[DFT-r2SCAN] Y2Mn17C3 (space group R3): magnetization M = 0.09 μ_B/atom
[DFT-r2SCAN] Sr2La4Mg2RuO12 (space group P4/nmm): magnetization M = 0.10 μ_B/atom